Computed values

Within HISS+SOC, the (100) surface of Y2Sb [I4/mmm] (8.7 Å film) is found to have an electron work function of 3.22 eV.

Within r²SCAN+rVV10, a (010) slab of Ti₅V₃C₂N₂ [No. 8] (film 6.8 angstroms in thickness) is found to have an electron work function of 3.95 eV.

A (101̄0) slab of Ca₃RhIn₃Ge₂ [No. 189] (film 19.0 angstroms in thickness) was studied in WC, where its electron work function equals 2.72 eV.

Within PBEsol, a (112̄0) slab of WCoNi₂Si₅ [No. 156] (film 7.5 angstroms in thickness) is found to have an electron work function of 4.88 eV.

A (100) slab of Fe₈Co₂Si [No. 12] (film 20.6 angstroms in thickness) was studied in HISS, where its electron work function equals 4.15 eV.

Within rMS-RPBEl, a (110) film of SrCa₂Al (thickness ≈ 8 Å, indices referred to the ordered cell, Sc substituted for the outermost Ca) is found to have an electron work function of 2.88 eV.

A (101̄0) slab of NiAuIn₂ [No. 164] (film 14.4 angstroms in thickness) was studied in PBEsol, where its electron work function equals 4.03 eV.

Within PBEsol, a (101̄0) slab of Ca₂Cu₃Ge [No. 194] (film 13.8 angstroms in thickness) is found to have an electron work function of 2.66 eV.

A (110) slab of Ti₂Ag₅ [No. 139] (film 10.2 angstroms in thickness) was studied in BEEF-vdW, where its electron work function equals 4.16 eV.

A (100) slab of Sc₂NiCu₆ [No. 12] (film 10.9 angstroms in thickness) was studied in r2SCAN, where its electron work function equals 4.38 eV.

Within HSE06, a sheet of ZrSnTe₃S (remark: doubtful: this k-mesh is coarse for a metal) is found to have an electron work function of 5.32 eV.

Within r2SCAN, a (110) slab of Y₄TaN₅ [No. 79] (film 10.5 angstroms in thickness) is found to have an electron work function of 2.58 eV.

Within WC, the (11-20) surface of BaPdZnAl [R3m] (6.5 Å film) is found to have an electron work function of 2.39 eV.

A (010) slab of Ag₂H₂F₅ [No. 71] (film 9.6 angstroms in thickness) was studied in r2SCAN, where its electron work function equals 7.31 eV.

Within rev-vdW-DF2, a (100) slab of VRh [No. 65] (film 17.3 angstroms in thickness) is found to have an electron work function of 4.77 eV.

A (001) film of CaPtH₄ (thickness ≈ 10 Å, indices referred to the ordered cell, Cl substituted for the outermost H) was studied in HSE06 (remark: doubtful: this k-mesh is coarse for a metal), where its electron work function equals 4.41 eV.

A (110) slab of cerium antimonide [No. 225] (film 11.1 angstroms in thickness) was studied in HSE06 (remark: doubtful), where its electron work function equals 3.65 eV.

A (10-10) film of KSrBi (about 10 Å thick, with Sb for the outermost Bi) was studied in r2SCAN, where its electron work function equals 3.47 eV.

Within r²SCAN+SOC, the (0001) surface of La2Pd6P [R-3m] (17.0 Å film) is found to have an electron work function of 4.11 eV.

Within r2SCAN, a sheet of 1T-TiSSe (number of layers: 1) is found to have an electron work function of 5.53 eV.

Within LDA, a (001) slab of Ti₄Pd₄Zn [No. 139] (film 7.6 angstroms in thickness) is found to have an electron work function of 4.35 eV.

A (100) slab of Ta₆Ru₅Rh [No. 12] (film 18.7 angstroms in thickness) was studied in r²SCAN+SOC, where its electron work function equals 4.60 eV.

Within LDA, the (11-20) surface of O3-NaTiS2 [R-3m] (13.9 Å film) is found to have an electron work function of 3.90 eV.

Within AM05, a (101̄0) slab of PtCu₄Ga [No. 164] (film 14.4 angstroms in thickness) is found to have an electron work function of 4.77 eV.

Within TM, a (110) slab of MnCu₂Al Heusler alloy [No. 225] (film 8.3 angstroms in thickness) is found to have an electron work function of 4.60 eV.

The (100) surface of NbVB [I4/mmm] (8.2 Å film) was studied in HSE06, where its electron work function equals 3.91 eV.

A (100) slab of SrRh₂Sn₂ [No. 129] (film 6.8 angstroms in thickness) was studied in r²SCAN+SOC, where its electron work function equals 3.75 eV.

Within r2SCAN, a (112̄0) slab of TiCuAl₂ [No. 166] (film 4.2 angstroms in thickness) is found to have an electron work function of 4.03 eV.

The (100) surface of ZnIn2GeN4 [I-42m] (4.8 Å film) was studied in LDA, where its electron work function equals 6.13 eV.

Within HSE06, a (100) slab of FeIr₂Pt [No. 119] (film 5.7 angstroms in thickness) (remark: doubtful) is found to have an electron work function of 5.12 eV.

A sheet of Hf₂TiTe₆ [No. 148] (number of layers: 2) was studied in r²SCAN+D3(BJ) (remark: doubtful), where its electron work function equals 4.88 eV.

A (110) film of Co3Pt2Al (about 8 Å thick ({110} on the underlying tetragonal axes), with Ti for the outermost Al) was studied in PBEsol, where its electron work function equals 4.83 eV.